First-principles data

We ran r²SCAN on VMo2Cr3 intermetallic (Cmmm) and found that its calculated bandgap is 0.00 eV.

We ran HSE06 on Ra3SrS4 (Cmmm) and found that its calculated bandgap is 3.19 eV.

When BaCu(TeO3)2 (C2/c) is calculated with HSE06, the calculated bandgap is 3.91 eV.

When MgAgAuAl intermetallic (F-43m) is calculated with r²SCAN, the calculated bandgap is 0.00 eV.

When the rubidium yttrium tantalum oxide Rb3YTa2O8 (P-3m1) is calculated with HSE06, the calculated bandgap is 5.89 eV.

When the sodium platinum gallium oxide Na3PtGa3O8 (R-3m) is calculated with HSE06, the calculated bandgap is 4.33 eV.

We ran HSE06 on the potassium yttrium niobium oxide K2YNb5O15 (Cmmm) and found that its calculated bandgap is 3.09 eV.

When TlBaBr3 (Cmcm) is calculated with HSE06, the calculated bandgap is 4.42 eV.

When the neodymium cobalt boride Nd5Co21B4 (P6/mmm) is calculated with r²SCAN (remark: 4f levels left out), the calculated bandgap is 0.00 eV.

When C11H19Cl2FeN2PS (P-1) is calculated with HSE06, the calculated bandgap is 3.30 eV.

When the potassium barium uranium bromide KBaUBr6 (P-31c) is calculated with HSE06, the calculated bandgap is 3.20 eV.

When the silver bismuth nickel telluride AgBiNiTe3 (Pnma) is calculated with r2SCAN+rVV10, the calculated bandgap is 0.00 eV.

When the silver cadmium gallium telluride AgCd2GaTe4 (I-42m) is calculated with GW (G0W0@r2SCAN), the calculated bandgap is 1.63 eV.

We ran r2SCAN+U+rVV10 on ZnMn2Cl6 (C2/c) and found that its calculated bandgap is 4.08 eV.

We ran HSE06 on the rubidium palladium neptunium telluride Rb2Pd2NpTe4 (C2/m) and found that its calculated bandgap is 0.00 eV.

We ran HSE06 on CaRuN3 (P2/m) and found that its calculated bandgap is 0.00 eV.

When the strontium palladium nitride Sr8PdN4 (R-3m) is calculated with HSE06, the calculated bandgap is 0.00 eV.

We ran HSE06 on Sr5Sn4 intermetallic (C2/m) and found that its calculated bandgap is 0.00 eV.

We ran HSE06 on Ca3Te2Se (P-3m1) and found that its calculated bandgap is 2.28 eV.

We ran GW (G0W0@r2SCAN) on SrSi7P10 (P1) and found that its calculated bandgap is 1.50 eV.

We ran r²SCAN on the barium nickel arsenide BaNiAs (P6_3/mmc) and found that its calculated bandgap is 0.00 eV.

We ran HSE06 on ordered GaSe0.5S0.5 (P-3m1) and found that its calculated bandgap is 2.14 eV.

We ran HSE06 on the lithium strontium samarium sulfide LiSrSmS3 (C2/m) (remark: 4f levels left out) and found that its calculated bandgap is 2.46 eV.

When C7H5Cl2N3 (P-1) is calculated with HSE06, the calculated bandgap is 4.04 eV.